single Pd adatom on a free-standing pristine GaS monolayer, at the top of the penetration barrier by r2SCAN+rVV10 → sheet deformation energy 1.07 eV
single Pt atom on free-standing 1L 1H-MoS$_{2}$ with one S vacancy in the upper face at ε = +2% (biaxial tension), at the top of the penetration barrier by r2SCAN+rVV10 → sheet deformation energy 5.39 eV
one Na atom on suspended single-layer 1H-WSe$_{2}$ with two vertically aligned Se vacancies, one per face, at the top of the penetration barrier by r2SCAN+rVV10 → sheet deformation energy 4.06 eV
single Ag adatom on a free-standing pristine 1H-WS$_{2}$ monolayer, at the top of the penetration barrier by r2SCAN+rVV10 → sheet deformation energy 8.39 eV
Co adatom on free-standing O-doped 1H-WSe$_{2}$ monolayer (one upper-face Se replaced by O), at the top of the penetration barrier by r2SCAN+rVV10 → sheet deformation energy 3.01 eV
single Co adatom on free-standing pristine monolayer h-BN under 4% biaxial tensile strain, at the top of the penetration barrier by r2SCAN+rVV10 → sheet deformation energy 6.97 eV
one Rh atom adsorbed on 6% biaxially tensile-strained free-standing pristine monolayer 1H-MoS$_{2}$, at the top of the penetration barrier by r2SCAN+rVV10 → sheet deformation energy 4.48 eV
single Ag atom on free-standing 1L 1H-MoS$_{2}$ with one S vacancy in the upper face at ε = +6% (biaxial tension), at the top of the penetration barrier by r2SCAN+rVV10 → sheet deformation energy 2.29 eV